DFT results

- Cr4 Pt1 Rh11 (I4/mmm, #139): GGA-PBEsol electronic density of states near the Fermi level (within about 0.4 eV) 0.970 states/eV per atom, spin polarisation in the vicinity of the Fermi level 36.47 %, largest local spin magnetic moment μ<sub>spin</sub> 1.791 μ_B
- U2RuGa8 (P4/mmm), In substituting for Ga (site 2 of 3), 6.25% In: GGA-PBEsol (remark: not the ground state) electronic density of states near the Fermi level (within about 0.4 eV) 1.196 states/eV per atom, spin polarisation in the vicinity of the Fermi level 37.06 %, largest local spin magnetic moment μ<sub>spin</sub> 1.515 μ_B
- GeSb2Te4 (Pbam), sheet, 2 layers: TASK conduction band minimum below the vacuum level 3.4 eV
- Hg1 Se2 Sn1 (R3m, #160), two-dimensional structure, 2 layers: r2SCAN+D3(BJ) (remark: doubtful) electron work function 4.3 eV